## Mo (Im-3m), Ge solute substituting for Mo at the screw dislocation with Burgers vector 1/2⟨111⟩, Burgers vector 1/2⟨111⟩, line along ⟨111⟩, one defect per 8.1 Å of line
DFT (PBEsol) results
Ge nearest-neighbour distance at the dislocation core: 2.62 angstrom
Loewdin partial charge of the germanium atom at the dislocation core: -0.50 e
distance from the dislocation core center to the most stable site: 1.6 angstrom
ΔV/V (Voronoi) of its most favorable site in the clean core: 3.3 %

## Si–Si bond rupture in aqueous medium with HF as the etching species (silicon represented by the cluster Si(OH)3–SiH3), no further explicit waters, etchant at 1 mol/L, direct path with no adduct
ωB97M-V/SMD//B3LYP-D4 results
remark: this method missed its lab check
ΔE_elec of the reactant complex vs. separated reactants: -28.0 kJ/mol
electronic energy of the transition state relative to the separated reactants (Si-F forms, Si-Si breaks and H transfer): 131.9 kJ/mol
electronic energy of the exit-channel complex relative to the separated-reactant asymptote: -166.4 kJ/mol

## gaseous RuO2Br2, name: dibromodioxoruthenium
ωB97M-V without VV10//ωB97X-D3(BJ) results
molecular dipole moment: 0.28 D

## the reaction Al(N(CH3)3)* → Al* + N(CH3)3* on Rh(111) precovered with 9.9 AlCl per nm², 1.01 nm² cell
rev-vdW-DF2 results
remark: this method missed its lab check on clean surfaces' barriers; the saddle has no imaginary mode on a rigid slab; the surface itself rearranges; the layer rearranges into a higher form than its reference, and a lower one may exist; it binds differently on the clean surface
change in transition-state energy from the clean surface, with both energies relative to the gas: 1.65 eV

## the reaction (CH3)2NNH2* → CH3N(CH2)NH2* + H* on Ru(0001) precovered with 1.9 (EtCp) per nm², 1.59 nm² cell
rev-vdW-DF2 results
remark: this method missed its lab check on clean surfaces' barriers; any barrier to entering the layer is left out
E_TS relative to the gas-phase reactant: -0.42 eV

## Zn on Hf's site near the interface of amorphous HfO2 on amorphous InGaZn4O7, 4.7 Å into the amorphous HfO2 from interface 1, at a site bonded to 7 O
TASK results
remark: one site in one model; its depth differs with its charge; the same calculation in HSE06 missed its lab check
(0/-2) charge transition level above the VBM of amorphous InGaZn4O7: 0.64 eV

## amorphous oxide with a metal composition of In:Ga:Zn = 4:2:3, O atom (bonded to 4 In; 3.18 Å from the defect) at an O vacancy (charge 0; the missing O was bonded to 2 In, 1 Ga and 1 Zn; nearest metals In at 1.7 Å, Zn at 1.9 Å, In at 2.5 Å, Ga at 2.6 Å and Zn at 3.5 Å)
HSE06 on r2SCAN geometries results
remark: such values missed their lab check; a learned potential made the glass; it may ionize in a larger cell
C_Q(¹⁷O): 1.46 MHz

## m-ZrO2, defect pair of a H interstitial defect and a N-on-O substitution, charge -1, spin 1/2, on the O site with 3 Zr at a mean 2.09 Å, about C1 symmetry, nucleus: Zr with 7 O at 2.03 to 2.30 Å, 3.97 Å from the atom with the most spin
r2SCAN on HSE06 geometries results
remark: not checked against measurements; this charge is never the stable one
quadrupolar coupling constant of ⁹¹Zr: -28.4 MHz

## ligand redistribution TiF4(g) + Si2H6(g) → TiHF3(g) + SiH3SiH2F(g)
r2SCAN-D4//ωB97X-D3(BJ) results
remark: not checked against measurements
298 K reaction enthalpy: 94.6 kJ/mol

## bulk solid InF3 (R-3c), etch reaction InF3(s) + HBr(g) → InF2Br(g) + HF(g)
ωB97M-V//r2SCAN+rVV10 results
remark: only r2SCAN+rVV10 has a lab check's verdict
energy of the overall reaction per atom removed: 2.60 eV

## the gas-phase ion-pair formation e⁻ + GaMe2(CH2tBu) → GaMe(CH2tBu)⁺ + CH3⁻ + e⁻
r2SCAN-D4//ωB97X-D3(BJ) results
remark: not checked against measurements
thermochemical onset at 0 K: 8.75 eV

## gas-phase reaction TaI5 → TaI4 + I
ωB97M-V//PBE0-D3(BJ) results
remark: unsure, as CCSD(T) disagrees
BDE at 298 K: 150.9 kJ/mol
ΔG_r at 298 K and 1 bar: 108 kJ/mol
ΔG_r at 500 K and 1 bar: 78 kJ/mol
ΔG_r at 700 K and 1 bar: 49 kJ/mol